Calculations on La on Hf's site next to Ti on Hf's site in HfSiO4 (space group I41/amd) with PBE0 yield a pairing energy (positive if bound) for La_Hf⁺¹ + Ti_Hf⁺¹ ⇌ (La_Hf–Ti_Hf)⁺² of 0.46 eV, a pairing energy (positive if bound) for La_Hf⁺¹ + Ti_Hf⁰ ⇌ (La_Hf–Ti_Hf)⁺¹ of 0.46 eV, a pairing energy (positive if bound) for La_Hf⁰ + Ti_Hf⁰ ⇌ (La_Hf–Ti_Hf)⁰ of 0.50 eV, a pairing energy (positive if bound) for La_Hf⁻¹ + Ti_Hf⁰ ⇌ (La_Hf–Ti_Hf)⁻¹ of 0.08 eV, a pairing energy (positive if bound) for La_Hf⁻¹ + Ti_Hf⁻¹ ⇌ (La_Hf–Ti_Hf)⁻² of -0.22 eV and a pairing energy (positive if bound) for La_Hf⁻¹ + Ti_Hf⁻² ⇌ (La_Hf–Ti_Hf)⁻³ of -0.47 eV.
With DFT (r2SCAN), we obtain for a random alloy of Sc0.5Zr0.5N (space group Fm-3m) (remark: Its Zr was calculated without spin, though such an ion may have a moment. In our three tests the state with spin was the lower, so these values may be a wrong state's) a volume per atom of 11.7 Å^3/atom.
With hybrid DFT (HSE06), we obtain for a defect pair of a N-on-C substitution and an O-on-C substitution in 4H-SiC (space group P6_3mc) a metastable ε(+1/0) − Ev of 2.95 eV, a metastable Ec − ε(+1/0) of 0.19 eV, a metastable ε(0/-1) − Ev of 2.80 eV and a metastable Ec − ε(0/-1) of 0.34 eV.
With r2SCAN+rVV10, we obtain for a (01-1) slab of Sb8Se9S3 (space group P-1) (outermost layer 2 Se, subsurface 2 Se, from the bulk band edges) an electron affinity χ of 4.64 eV.
Calculations on a (110) slab of RbY3F10 (space group Fm-3m) (outermost layer F (out of 5 F), subsurface 2 F, 2 Y, 4 F (out of 5 F) and Rb2Y2F6) with DFT (r2SCAN) yield an E − E_VBM of occupied surface states of 0.21 eV, a depth of empty surface states below the conduction band minimum of 0.75 eV and an average surface stress (fxx + fyy)/2 (positive in tension) of 1.0 N/m.
Calculations on a La-on-Ta substitution in B-Ta2O5 (space group C2/c) (at the chemical potential limit most favorable to the defect) with r2SCAN with HSE06 band edges yield an E_f(q = -2, EF = E_VBM) of 8.24 eV.
With DFT (r2SCAN), we obtain for a P-on-Si substitution in β-Si3N4 a metastable ε(+1/0) − Ev of 4.01 eV, a metastable ε(0/-1) − Ev of 2.67 eV and a metastable ε(-1/-2) − Ev of 4.54 eV.
Calculations on a (010) slab of W3Mo (space group P2/m) (outermost layer WMo, subsurface 2 W and, on the other side, outermost layer 2 W, subsurface WMo) with DFT (r2SCAN) yield a γ_avg of 3.41 J/m2 and a mean tensile surface stress averaged over in-plane directions of 4.1 N/m.
Calculations on a (01-15) slab of Ba2La2CoTe2O12 (space group R-3) (outermost layer O (out of TeO3), subsurface LaO2, Ba, O, TeO2 (out of TeO3), Co, TeO3, O, Ba, LaO2, LaO2, Ba, O, TeO3 and Co) with r2SCAN+U yield an outward relaxation of surface O atoms relative to the slab center of -0.83 Å.
With DD-RSH-CAM, we obtain for S vacancy in Zn2TeS (space group Cm) (site 2a at 0.92 0 0.28) (remark: further charges may be stable) an ε(+2/0) − Ev of 1.05 eV, an Ec − ε(+2/0) of 1.49 eV, an ε(0/-2) − Ev of 1.95 eV and an Ec − ε(0/-2) of 0.58 eV.
With hybrid DFT (HSE06), we obtain for Sr on Hf's site next to Ti on Hf's site in HfO2 (space group Pca21) (remark: the host may rearrange around Sr_Hf–Ti_Hf(0)) a pairing energy (positive if bound) for Sr_Hf⁰ + Ti_Hf⁰ ⇌ (Sr_Hf–Ti_Hf)⁰ of 0.73 eV.
Calculations on an As-on-O substitution in α-Al2O3 with r2SCAN with HSE06 band edges (remark: further charges may be stable) yield a 300 K emission peak width (FWHM) for capture of a VBM hole by the -1 charge state of 0.77 eV.
Calculations on an Al-on-Ti substitution in RbTi2Br9 (space group P2/c) with DD-RSH-CAM (remark: further charges may be stable) yield an ε(0/-1) − Ev of 1.34 eV and an Ec − ε(0/-1) of 2.55 eV.
With DFT (r2SCAN), we obtain for a randomly substituted solid solution of Ni3Ge0.75Sn0.25 (space group Pm-3m) an average nearest-neighbor distance d(Ni–Ge) of 2.51 Å and an average nearest-neighbor distance d(Ni–Sn) of 2.58 Å.
With DFT (r2SCAN), we obtain for a (110) slab of Sr5Ag2Zn (space group I4/mcm) (outermost layer a half-occupied layer of Sr2Zn2, subsurface 2 Sr) an outward relaxation of surface Sr atoms relative to the slab center of 0.18 Å and an outward relaxation of surface Zn atoms relative to the slab center of -0.49 Å.
With r2SCAN+rVV10, we obtain for a (210) slab of InGa3Sb4 (space group P-43m) (outermost layer a half-occupied layer of InGa, subsurface Sb) an E − E_VBM of occupied surface states of 0.22 eV and an average surface stress (fxx + fyy)/2 (positive in tension) of 0.9 N/m.